* GaP (gallium phosphide) in F4̄3m, PKA on the P sublattice, bonded to 4 Ga, 144-atom cell at 0 K, kicked about 3° off [110], 33° from pointing at a bonded neighbour, on a line that passes 0.2 Å from the P atom 3.9 Å ahead: r2SCAN molecular dynamics maximum excursion d_max of the primary knock-on atom (PKA) following a recoil of 6.91 eV 1.60 Å, maximum excursion d_max of the primary knock-on atom (PKA) following a recoil of 8.29 eV 1.87 Å, maximum excursion d_max of the primary knock-on atom (PKA) following a recoil of 9.95 eV 2.11 Å, maximum excursion d_max of the primary knock-on atom (PKA) following a recoil of 11.9 eV 2.35 Å, maximum excursion d_max of the primary knock-on atom (PKA) following a recoil of 14.3 eV 2.76 Å, maximum excursion d_max of the primary knock-on atom (PKA) following a recoil of 15.7 eV 3.87 Å
* MoS₂ (molybdenum disulfide), PKA on the Mo sublattice, 2H polytype, bonded to 6 S, 150-atom cell at 0 K, at r2SCAN+rVV10's lattice, kicked along [-1 0.52 0.48 0.11], 36° from pointing at a bonded neighbour, on a line that passes 0.9 Å from the Mo atom 3.0 Å ahead: r2SCAN molecular dynamics maximum excursion d_max of the primary knock-on atom (PKA) following a recoil of 32.6 eV 3.73 Å, maximum excursion d_max of the primary knock-on atom (PKA) following a recoil of 35.7 eV 3.75 Å
* SiC in P63mc, recoiling Si atom, 4H polytype, on one of the polytype's inequivalent sites, bonded to 4 C, 192-atom cell at 0 K, kicked along [1 -0.61 -0.39 0.7], 33° from pointing at a bonded neighbour, on a line that passes 0.7 Å from the Si atom 3.0 Å ahead: r2SCAN molecular dynamics maximum excursion d_max of the primary knock-on atom (PKA) following a recoil of 35.7 eV 2.25 Å, maximum excursion d_max of the primary knock-on atom (PKA) following a recoil of 42.8 eV 2.44 Å, maximum excursion d_max of the primary knock-on atom (PKA) following a recoil of 51.4 eV 2.63 Å, maximum excursion d_max of the primary knock-on atom (PKA) following a recoil of 61.6 eV 2.82 Å, maximum excursion d_max of the primary knock-on atom (PKA) following a recoil of 74 eV 3.00 Å, maximum excursion d_max of the primary knock-on atom (PKA) following a recoil of 81 eV 3.10 Å
* GaN (gallium nitride) in P6₃mc, PKA on the Ga sublattice, wurtzite structure, bonded to 4 N, 192-atom cell at 0 K, kicked about 3° off [11-20], 33° from pointing at a bonded neighbour, on a line that passes 0.2 Å from the Ga atom 3.2 Å ahead: r2SCAN molecular dynamics maximum excursion d_max of the primary knock-on atom (PKA) following a recoil of 35.7 eV 2.11 Å, maximum excursion d_max of the primary knock-on atom (PKA) following a recoil of 42.8 eV 2.24 Å, maximum excursion d_max of the primary knock-on atom (PKA) following a recoil of 51.4 eV 2.39 Å, maximum excursion d_max of the primary knock-on atom (PKA) following a recoil of 61.6 eV 2.55 Å
* Sb₂Te₃ (antimony telluride), PKA on the Te sublattice, tetradymite structure, bonded to 3 Sb, 140-atom cell at 0 K, at r2SCAN+rVV10's lattice, kicked about 3° off the line of one of its bonds, away from that neighbour, 86° from pointing at a bonded neighbour, 122° from the c axis, on a line that passes 1.2 Å from the Te atom 3.7 Å ahead: r2SCAN molecular dynamics maximum excursion d_max of the primary knock-on atom (PKA) following a recoil of 6.91 eV 2.41 Å, maximum excursion d_max of the primary knock-on atom (PKA) following a recoil of 8.29 eV 2.65 Å, maximum excursion d_max of the primary knock-on atom (PKA) following a recoil of 9.95 eV 3.02 Å, maximum excursion d_max of the primary knock-on atom (PKA) following a recoil of 10.9 eV 3.47 Å, maximum excursion d_max of the primary knock-on atom (PKA) following a recoil of 11.9 eV 4.10 Å